Simulation summary

C1 Ge3 Sn4 (P4̄3m) was studied in DFT (PBE) (remark: doubtful), where its density of states within about 0.2 eV of the Fermi energy equals 0.135 states/eV per atom.
Within DFT (PBEsol), Al1 Co1 (P2₁3) (uniaxially strained by +0.5% along [001]) is found to have a density of states within about 0.2 eV of the Fermi energy of 0.779 states/eV per atom, a ΔE vs. the undeformed cell of 0.230 meV per atom and a σ_uniaxial (tensile > 0) of 1.274 GPa.
Se4 Ti1 Zr1 (P4̄m2) (pressurized to 1.5 GPa) was studied in optB86b-vdW (remark: doubtful), where its density of states within about 0.2 eV of the Fermi energy equals 0.122 states/eV per atom.
ZrGe2 (Cmcm) (+2.4% uniaxial strain along [100]) was studied in DFT (PBE), where its density of states within about 0.2 eV of the Fermi energy equals 0.265 states/eV per atom.
Within DFT (PBE), I2 S1 Si1 (C2/m) (uniaxially strained by -1.5% along [010]) is found to have a density of states within about 0.2 eV of the Fermi energy of 0.412 states/eV per atom.
B1 Mo1 (I4₁/amd) (biaxially strained by -0.8% in the (001) plane) was studied in DFT (PBE) (remark: doubtful: the average over energy may be far from the value at the Fermi level itself, and can even change the other way), where its density of states within about 0.2 eV of the Fermi energy equals 0.314 states/eV per atom.
Al6 Cu1 Rh1 (P6̄m2) (pressurized to 2.5 GPa) was studied in r2SCAN meta-GGA, where its density of states within about 0.2 eV of the Fermi energy equals 0.315 states/eV per atom.
Within LAK, Al5 Ni2 (R3̄m) is found to have a density of states within about 0.2 eV of the Fermi energy of 0.323 states/eV per atom.
Cu1 In1 O1 Te1 (Pmm2) (pressurized to 2 GPa) was studied in r2SCAN meta-GGA, where its density of states within about 0.2 eV of the Fermi energy equals 0.274 states/eV per atom and its Fermi-surface average of v_F equals 4.079 10⁵ m/s.
Co5 Ni2 Pt3 (P3m1) was studied in DFT (PBEsol), where its density of states within about 0.2 eV of the Fermi energy equals 0.946 states/eV per atom, its DOS spin polarization near E_F equals -53.15 % and its largest local magnetic moment (spin contribution) equals 1.853 μB.
Within optB88-vdW, Mo2 N3 V1 (P6̄) is found to have a density of states within about 0.2 eV of the Fermi energy of 0.830 states/eV per atom.
As2 In4 N1 P1 (R3m) was studied in r2SCAN+D4, where its density of states within about 0.2 eV of the Fermi energy equals 0.072 states/eV per atom.
Within DFT (PBE), Mo1 N4 Nb1 Ti2 (P4/mmm) (pressurized to 2 GPa) is found to have a density of states within about 0.2 eV of the Fermi energy of 0.529 states/eV per atom.
Se2 Te4 Ti3 (P3m1) was studied in vdW-DF, where its density of states within about 0.2 eV of the Fermi energy equals 0.404 states/eV per atom.
Within DFT (PBE), TiPdAgAl (F-43m) (on the lattice of TiPdAgGa) is found to have a density of states within about 0.2 eV of the Fermi energy of 0.540 states/eV per atom and a Fermi-surface average of v_F of 2.397 10⁵ m/s.
Within LAK, As2 Br2 Sb1 V1 (P6̄m2) is found to have a density of states within about 0.2 eV of the Fermi energy of 0.344 states/eV per atom, a DOS spin polarization near E_F of 43.22 % and a largest local magnetic moment (spin contribution) of 0.903 μB.